DFT results

formula, symmetry, method, result
HfPtS4, No. 164, r2SCAN+D3(BJ), mass density 6.778 g/cm^3; avg. NN distance rNN 2.459 Å; a 3.576 Å; c-axis lattice parameter 11.10 Å; average nearest-neighbor distance at the 6-coordinate Pt site 2.393 Å
LuAsO4, No. 125, DFT-PBEsol, mass density 7.876 g/cm^3; avg. NN distance rNN 1.819 Å; a 5.338 Å; c-axis lattice parameter 4.644 Å; average nearest-neighbor distance at the 4-coordinate As site 1.721 Å
CaCdBi, No. 139, DFT (r2SCAN), mass density 7.035 g/cm^3; avg. NN distance rNN 3.213 Å; a 4.528 Å; c-axis lattice parameter 16.65 Å; average nearest-neighbor distance at the 12-coordinate Cd site 3.327 Å
Ti2Ag4Ni2B, No. 139, DFT (r2SCAN), mass density 8.153 g/cm^3; avg. NN distance rNN 2.245 Å; a 5.860 Å; c-axis lattice parameter 7.774 Å; first-shell ⟨d⟩ at the Ag site 2.203 Å
La2Rh, P-3m1, DFT (r2SCAN), mass density 6.159 g/cm^3; avg. NN distance rNN 2.861 Å; a 4.188 Å; c-axis lattice parameter 6.758 Å; average nearest-neighbor distance at the 6-coordinate Rh site 2.861 Å
NbWTiO9, P3m1, DFT (r2SCAN), mass density 4.499 g/cm^3; a 5.441 Å
BAl4Sb5, No. 82, DFT (r2SCAN), mass density 4.495 g/cm^3; avg. NN distance rNN 2.486 Å; a 9.456 Å; c-axis lattice parameter 6.011 Å; average nearest-neighbor distance at the 4-coordinate B site 2.321 Å
Ba2CoSi, No. 160, DFT (r2SCAN), mass density 4.490 g/cm^3; avg. NN distance rNN 2.827 Å; a 4.136 Å; c-axis lattice parameter 27.09 Å; average nearest-neighbor distance at the 3-coordinate Si site 2.388 Å
Cs2Ga2Br3Cl3, No. 1, DFT-PBEsol, mass density 3.420 g/cm^3; avg. NN distance rNN 2.546 Å; a 6.386 Å; unit-cell parameter b 7.265 Å; c-axis lattice parameter 8.476 Å; mean nearest-neighbor distance dNN(Br) 2.391 Å
K2Li4BiAs, No. 25, hybrid DFT (HSE06), mass density 3.092 g/cm^3; avg. NN distance rNN 2.812 Å; a 4.639 Å; unit-cell parameter b 6.914 Å; c-axis lattice parameter 6.529 Å; mean As–neighbor distance (6 nearest neighbors) 2.646 Å
MgLaGa2, P4/mmm, DFT (r2SCAN), mass density 5.398 g/cm^3; avg. NN distance rNN 3.177 Å; a 4.619 Å; c-axis lattice parameter 4.364 Å; average nearest-neighbor distance at the 12-coordinate Ga site 3.207 Å
MgHfPt2, No. 225, DFT (r2SCAN), mass density 14.55 g/cm^3; avg. NN distance rNN 2.801 Å; a 6.469 Å; average nearest-neighbor distance at the 8-coordinate Pt site 2.801 Å